HfO6Si2 (C222), -0.8% (100) biaxial strain by DFT (PBE) => electron band mass 0.57 m0
HfNbN2 (P4/mmm), -1% uniaxial strain along [100] by DFT (PBEsol) => N(E) within ~0.2 eV of EF 0.418 states/eV per atom, uniaxial stress (+ tensile, − compressive) -2.756 GPa
WTiSi2 (Pmc21), +3% biaxial strain in the (001) plane by DFT (PBEsol) => average volume per atom 14.6 Å3/atom
Ga16Mn6OsSc6 (Immm) by DFT (PBE) => total magnetic moment per atom 0.34 μ_B/atom